| Formula | System | Functional | Remark | Energy of the saddle point relative to the starting site, without zero-point energy [eV] |
|---|---|---|---|---|
| outward diffusion of O at the Rh(100) surface | 1.7 O atoms/nm², from its most stable site 2.15 to 4.3 Å deep to that up to 2.15 Å deep | RPBE on rescaled rev-vdW-DF2 geometries | not checked against measurements; the saddle leads to a state with a displaced host atom; not the effective barrier, as the route passes a lower minimum that would trap the atom | 1.32 |
| N migration toward the surface in the Si/Ti-terminated C54-TiSi2(131) slab | axes a < b < c, the most weakly bound atom of an adsorbed layer of 5.4 N atoms/nm² (4 per cell), with the others left on the surface, from its most stable site up to 2.15 Å deep to that on the surface | BEEF-vdW on rescaled rev-vdW-DF2 geometries | not checked against measurements; metastable, as a structure with a displaced host atom lies lower; a lower route may have been missed; not the effective barrier, as the route passes a lower minimum that would trap the atom | 0.04 |
| inward hopping of O at the Ru (10-10) facet | 1.4 O nm⁻², initial state: lowest-energy site ≤ 2.15 Å deep, final state: lowest-energy site 2.15–4.3 Å deep | r2SCAN+rVV10 on rescaled rev-vdW-DF2 geometries | not checked against measurements; not the effective barrier, as the route passes a lower minimum that would trap the atom | 1.93 |
| inward migration of H at the TaSi2(10-12) surface with Si termination | 1.0 H nm⁻², initial state: lowest-energy site ≤ 2.15 Å deep, final state: lowest-energy site 2.15–4.3 Å deep | BEEF-vdW on rescaled rev-vdW-DF2 geometries | not checked against measurements; not the effective barrier, as the route passes a lower minimum that would trap the atom | 0.53 |
| outward diffusion of F at the N-terminated ε-TaN(10-11) surface | least tightly bound of 4 adsorbed F per cell (4.8 per nm²), returning to its most stable surface site from its most stable site up to 2.15 Å below, with the others kept on the surface | BEEF-vdW on rescaled rev-vdW-DF2 geometries | not checked against measurements; metastable, as a structure with a displaced host atom lies lower; the saddle leads to a state with a displaced host atom; not the effective barrier, as the route passes a lower minimum that would trap the atom | 0.39 |